Calculated properties

Formula  System  Theory  Remark  Result
water attack on the SiN_x model cluster Si(NH₂)₂F-NHSiH₃ in the aqueous phase with rupture of the Si–N bond  4 further explicit waters, in pure water, associative path  PBE0-D3(BJ)/SMD//B3LYP-D4  this method missed its lab check  complexation free energy at 25 °C (reactant complex minus separated reactants) 12.0 kJ mol⁻¹; free energy of the Si–O bond-forming transition state TS1 relative to the isolated reactants at 25 °C 38.7 kJ mol⁻¹; free energy of intermediate 1 (adduct) at 25 °C with respect to the separated reactants 30.5 kJ mol⁻¹; Gibbs free energy of the second intermediate (adduct) relative to the separated reactants at 25 °C 50.3 kJ mol⁻¹; relative Gibbs energy of intermediate 3 (adduct, 25 °C, separated reactants = 0) -22.5 kJ mol⁻¹; free energy of the H-transfer transition state TS4 relative to the isolated reactants at 25 °C 25.9 kJ mol⁻¹
breaking of the Si-N bond by OH⁻(aq) in SiN_x modeled as the cluster Si(NHSiH₃)₂(NH₂)-NHSiH₃  3 further explicit waters, etchant at 1 mol/L, associative path  PBE0-D3(BJ)/SMD//B3LYP-D4  this method missed its lab check  complexation free energy at 25 °C (reactant complex minus separated reactants) 27.4 kJ mol⁻¹; free energy of the Si–O bond-forming transition state TS1 relative to the isolated reactants at 25 °C 57.6 kJ mol⁻¹; free energy of intermediate 1 (adduct) at 25 °C with respect to the separated reactants 33.3 kJ mol⁻¹; ΔG of TS2 vs. separated reactants (H transfer, 25 °C) 55.1 kJ mol⁻¹; Gibbs free energy of the second intermediate (adduct) relative to the separated reactants at 25 °C 54.7 kJ mol⁻¹; ΔGPC relative to isolated reactants (T = 25 °C) -27.4 kJ mol⁻¹
the aqueous cleavage of the Al-O bond of Al(OH)2(H2O)-OAl(OH)2(H2O) (a cluster model of Al2O3) by water  3 further explicit waters, in pure water, hydrolysis  LC-ωPBE-D3(BJ)/SMD//B3LYP-D4  this method missed its lab check; includes the metal's uptake of water; the metal may hold too few waters; forms with a further bridge, which can be much lower, were left out  complexation free energy at 25 °C (reactant complex minus separated reactants) -8.6 kJ mol⁻¹; free energy change from the separate reactants to the Al-O bond-breaking transition state at 25 °C 26.3 kJ mol⁻¹; ΔGPC relative to isolated reactants (T = 25 °C) 3.7 kJ mol⁻¹
aqueous Y(OH)F(H₂O)-OY(OH)₂(H₂O) + HF₂⁻ reaction (Y–O cleavage, Y₂O₃ cluster model)  3 further explicit waters, etchant at 1 mol/L, a path on which the metal first binds the new group  LC-ωPBE-D3(BJ)/SMD//B3LYP-D4  this method missed its lab check; includes the metal's uptake of water; the metal may hold too few waters; forms with a further bridge, which can be much lower, were left out  complexation free energy at 25 °C (reactant complex minus separated reactants) -82.7 kJ mol⁻¹; free energy of the Y–F bond-forming transition state TS1 relative to the isolated reactants at 25 °C -62.2 kJ mol⁻¹; Gibbs free energy at 25 °C of intermediate Int1 (after the metal binds a new ligand other than water, before bond cleavage) referenced to the infinitely separated reactants -108.4 kJ mol⁻¹; Gibbs free energy of TS2 (Y–F bond formation) relative to the separated reactants at 25 °C -73.3 kJ mol⁻¹; free energy of intermediate 2, with the bond unbroken and a new non-aqua ligand on the metal centre, relative to the isolated reactants at 25 °C -120.9 kJ mol⁻¹; ΔGPC relative to isolated reactants (T = 25 °C) -86.1 kJ mol⁻¹
aqueous cleavage of the Si-O bond of SiH2(OH)-OSiH3 (a cluster model of hydrogen silsesquioxane) by acid hydrolysis with H3O⁺  3 further explicit waters, etchant at 1 mol/L, associative path  ωB97M-V/C-PCM//B3LYP-D4  this method missed its lab check; probably too high, as the hydronium must stay beside the bond  complexation free energy at 25 °C (reactant complex minus separated reactants) 37.5 kJ mol⁻¹; ΔG(INT) vs. separated reactants (adduct, 25 °C) 77.0 kJ mol⁻¹; ΔGPC relative to isolated reactants (T = 25 °C) 59.6 kJ mol⁻¹
aqueous cleavage of the Ge-F bond of [GeF5-F]²⁻ by water (helped by HF)  3 further explicit waters, etchant at 1 mol/L, dissociative path  ωB97M-V/SMD//B3LYP-D4  this method missed its lab check; continuum solvation is poor at so high a charge  complexation free energy at 25 °C (reactant complex minus separated reactants) 10.8 kJ mol⁻¹; Gibbs energy of the first transition state relative to the separated reactants (Ge-F breaks and H transfer, 25 °C) 82.6 kJ/mol; G_INT − ΣG(isolated reactants) at 25 °C for the bond-broken intermediate with the vacated site unoccupied 75.2 kJ mol⁻¹; ΔGPC relative to isolated reactants (T = 25 °C) 26.2 kJ mol⁻¹
the aqueous cleavage of the Si-Si bond of Si(SiH3)2(OH)-SiH3 (a cluster model of silicon) by HF with H3O⁺  3 further explicit waters, etchant at 1 mol/L, its parts already together, associative path  ωB97M-V/SMD//B3LYP-D4  this method missed its lab check  complexation free energy at 25 °C (reactant complex minus separated reactants) 25.4 kJ mol⁻¹; ΔG(separated reactants → TS1) for Si-F formation with 3 H transfers at 25 °C 81.8 kJ mol⁻¹; ΔG(INT) vs. separated reactants (adduct, 25 °C) 81.7 kJ mol⁻¹; Gibbs energy at 25 °C of the second activated complex (Si–Si bond scission and 2 hydrogen transfers) taking the separated reactants as zero 119.1 kJ mol⁻¹
aqueous Ge–Si cleavage reaction between HF₂⁻ and Ge(OSiH₃)₂(SiH₃)-SiH₃ (a molecular model of SiGe with a native oxide overlayer)  3 further explicit waters, etchant at 1 mol/L, associative path  PBE0-D3(BJ)/SMD//B3LYP-D4  this method missed its lab check  complexation free energy at 25 °C (reactant complex minus separated reactants) 32.1 kJ mol⁻¹; free energy of intermediate 1 (adduct) at 25 °C with respect to the separated reactants 36.1 kJ mol⁻¹; Gibbs free energy of the second intermediate (bond cleaved, new group on the central atom) relative to the separated reactants at 25 °C 137.0 kJ mol⁻¹; ΔGPC relative to isolated reactants (T = 25 °C) -2.9 kJ mol⁻¹
water attack on the SiN_x model cluster SiF₃-NHSiH₃ in the aqueous phase with rupture of the Si–N bond  3 further explicit waters, in pure water, associative path  DLPNO-CCSD(T)/CBS//B3LYP-D4 plus ωB97M-V/SMD solvation  this method missed its lab check  complexation free energy at 25 °C (reactant complex minus separated reactants) 21.0 kJ mol⁻¹; free energy of the Si–O bond-forming transition state TS1 relative to the isolated reactants at 25 °C 30.8 kJ mol⁻¹; free energy of intermediate 1 (adduct) at 25 °C with respect to the separated reactants 12.3 kJ mol⁻¹; Gibbs free energy of the second intermediate (adduct) relative to the separated reactants at 25 °C 24.6 kJ mol⁻¹; relative Gibbs energy of the third transition state (hydrogen transfer, 25 °C, separated reactants = 0) 26.1 kJ mol⁻¹; relative Gibbs energy of intermediate 3 (adduct, 25 °C, separated reactants = 0) -12.9 kJ mol⁻¹
the aqueous cleavage of the Si-O bond of Si(OH)F2-OSiH3 (a cluster model of SiO2) by two HF  3 further explicit waters, etchant at 1 mol/L, its parts already together, associative path  ωB97M-V/SMD//B3LYP-D4  this method missed its lab check  complexation free energy at 25 °C (reactant complex minus separated reactants) 31.7 kJ mol⁻¹; free energy of the Si–F bond-forming transition state TS1 relative to the isolated reactants at 25 °C 36.3 kJ mol⁻¹; free energy of intermediate 1 (adduct) at 25 °C with respect to the separated reactants 15.9 kJ mol⁻¹; Gibbs energy ΔG at 25 °C of transition state 2 (2 hydrogen transfers) referenced to infinitely separated reactants 30.6 kJ mol⁻¹; Gibbs free energy of the second intermediate (adduct) relative to the separated reactants at 25 °C 29.6 kJ mol⁻¹; Gibbs energy of the fourth transition state relative to the separated reactants (Si-F forms and H transfer, 25 °C) 24.0 kJ/mol
NH₂O⁻-induced rupture of the Si–C bond of Si(OH)₃-CH₂SiH₃ (a molecular model of SiC or SiCO) in aqueous media  3 further explicit waters, etchant at 1 mol/L, associative path  ωB97M-V/SMD//B3LYP-D4  this method missed its lab check  complexation free energy at 25 °C (reactant complex minus separated reactants) -24.5 kJ mol⁻¹; free energy of the Si–O bond-forming transition state TS1 relative to the isolated reactants at 25 °C 19.3 kJ mol⁻¹; ΔG(INT) vs. separated reactants (adduct, 25 °C) 9.6 kJ mol⁻¹; ΔG‡(TS2) with respect to the separated reactants for Si–C scission with H transfer at 25 °C 100.3 kJ mol⁻¹; ΔGPC relative to isolated reactants (T = 25 °C) -89.6 kJ mol⁻¹
attack of aqueous F⁻, accompanied by NH₄⁺, on SiO₂ (modeled by the Si(OH)₃-OSiH₃ cluster) with rupture of the Si–O bond  3 further explicit waters, etchant at 1 mol/L, its parts already together, associative path  r²SCAN-D4/SMD//B3LYP-D4  this method missed its lab check  complexation free energy at 25 °C (reactant complex minus separated reactants) 1.1 kJ mol⁻¹; free energy of the Si–F bond-forming transition state TS1 relative to the isolated reactants at 25 °C 34.5 kJ mol⁻¹; ΔG(INT) vs. separated reactants (adduct, 25 °C) 16.9 kJ mol⁻¹; Gibbs free energy change ΔG on going from the separated reactants to the second TS (Si–O scission) at 25 °C 53.0 kJ mol⁻¹; ΔGPC relative to isolated reactants (T = 25 °C) 14.1 kJ mol⁻¹